Calculated properties

Crystal; Symmetry; Method; Calculated VBM–CBM gap [eV]
LaYP₂; #166; r2SCAN; 0.00